compound; symmetry; theory; remark; mean atomic volume [Å^3/atom]
In2AlGa5Sb2As6; Fmm2; PET-OMat-S (machine-learned potential); -; 27
FrAgSnF6; P312; PBEsol; -; 22
CaAgBi; Pnma; HSE06; -; 27
VMn2Zn; P4/mmm; r2SCAN; doubtful; 14
MgZn2S3; Cmc21; MACE-MPA-0 (machine-learned potential); -; 21
Zr5S4; I4/m; PET-OMat-S (machine-learned potential); -; 20
Ba2Ir2Al7In; P2/m; PBEsol; -; 21
Mg2CdSe3; Cc; r2SCAN; -; 27